{"compound": "TaPt", "space_group": "Amm2", "method": "DFT-PBEsol", "remark": "without LO-TO splitting", "highest-frequency Γ mode without LO–TO splitting [cm⁻¹]": 175}
{"compound": "hcp elemental cadmium", "space_group": "P63/mmc", "system": "at a pressure of 1.5 GPa", "method": "SOGGA", "minimum optical phonon frequency ω_min at the Γ point (imaginary modes negative) [cm⁻¹]": 46.79}
{"compound": "Hf2SnSSe5", "space_group": "P3m1", "system": "+0.8% uniaxial strain along [11-20]", "method": "rVV10", "average volume per atom [Å3/atom]": 25.9}
{"compound": "TiNb2", "space_group": "P63/mmc", "method": "hybrid DFT (HSE06)", "electronic density of states near the Fermi level (within about 0.4 eV) [states/eV per atom]": 0.900, "maximum zone-centre vibrational frequency of the computational cell [cm⁻¹]": 315.6}
{"compound": "GaBrI2", "space_group": "C2/m", "method": "rVV10", "remark": "doubtful", "direction-averaged hole mass m_h (harmonic mean) [m0]": 0.923}
{"compound": "Ti2WAl", "space_group": "P4/mmm", "method": "DFT (LDA)", "bulk modulus K [GPa]": 162}
{"compound": "LaSbO3", "space_group": "R3m", "method": "PET-OMAD-S (machine-learned potential)", "minimum optical phonon frequency ω_min at the Γ point (imaginary modes negative) [cm⁻¹]": 87.68}
{"compound": "ordered Cd0.5Zn0.5Se0.5Te0.5", "space_group": "P3m1", "method": "DFT (LDA)", "average volume per atom [Å3/atom]": 27.4}
{"compound": "In3BP4", "space_group": "P-4m2", "method": "MS0", "average volume per atom [Å3/atom]": 21.8}
{"compound": "Mg2Zn2SO3", "space_group": "Cm", "method": "evGW@r2SCAN", "calculated VBM–CBM gap [eV]": 3.37}
{"compound": "MnAu4", "space_group": "I4/m", "system": "in the unit cell of TiAu4", "method": "DFT (r2SCAN)", "minimum optical phonon frequency ω_min at the Γ point (imaginary modes negative) [cm⁻¹]": 59.22}
{"compound": "SnTaGe2", "space_group": "Pmc21", "method": "DFT (r2SCAN)", "average volume per atom [Å3/atom]": 22.2}